Relaxed structures from a DFT study of a free-standing (111) film of 5 cation layers cut from polar orthorhombic (Pca21) Hf0.5Zr0.5O2; polar axis c, Hf and Zr in alternate planes, with 1 HCl taken up on each face per 45 Å² cell

They can include metastable forms, forms that only their symmetry keeps from distorting, and reference structures, such as a clean host or a free molecule. Many lattices were held, and may come from another functional. Learned potentials proposed many of the starting structures, and made any amorphous part.

A film (2 Cl, 2 H, 10 Hf, 40 O and 10 Zr atoms), relaxed in r2SCAN+rVV10:
64
Lattice="7.1419 0 0 3.5415 6.3552 0 0 0 31" pbc="T T F"
Cl 3.578 4.477 6.997
H 5.457 5.782 7.614
O 5.689 5.927 8.541
O 7.05 2.349 9.038
O 8.741 5.812 8.958
O 3.591 2.249 9.081
Zr 3.444 4.534 9.433
Hf 5.34 1.361 9.608
Zr 1.758 1.457 9.722
Hf 7.124 4.627 9.773
O 8.922 3.625 10.218
O 5.243 3.907 10.272
O 0.14 0.065 10.417
O 3.338 0.127 10.619
O 5.372 1.553 11.609
O 1.662 1.612 11.764
O 7.141 4.301 11.905
O 3.474 4.401 12.082
Hf 7.126 0.276 12.51
Zr 5.285 3.485 12.51
Zr 3.535 0.325 12.633
Hf 8.894 3.484 12.604
O 5.309 5.773 13.156
O 8.854 5.826 13.161
O 3.556 2.214 13.43
O 7.035 2.177 13.444
O 5.288 3.669 14.613
O 8.881 3.654 14.628
O 7.123 0.049 14.9
O 3.522 0.059 14.932
Hf 3.539 2.402 15.518
Zr 7.087 2.362 15.484
Hf 5.281 5.524 15.479
Zr 8.876 5.563 15.513
O 1.757 1.512 16.065
O 5.298 1.521 16.097
O 3.53 4.257 16.384
O 7.081 4.272 16.369
O 5.264 5.712 17.567
O 8.926 5.749 17.554
O 7.108 2.1 17.837
O 3.511 2.153 17.841
Zr 1.744 1.246 18.364
Hf 7.068 4.443 18.393
Hf 5.294 1.296 18.488
Zr 3.534 4.442 18.487
O 5.346 3.525 18.913
O 8.821 3.625 19.092
O 7.158 6.314 19.234
O 7.047 0.017 19.388
O 1.937 1.443 20.379
O 5.139 1.508 20.581
O 3.577 4.017 20.725
O 7.04 4.302 20.78
Hf 8.838 3.299 21.224
Zr 3.522 0.115 21.276
Hf 7.082 0.212 21.39
Zr 5.376 3.394 21.567
O 5.229 5.677 21.917
O 7.22 2.116 22.043
O 8.913 5.578 21.959
O 3.129 1.997 22.457
H 3.364 2.145 23.383
Cl 5.237 3.451 24.003
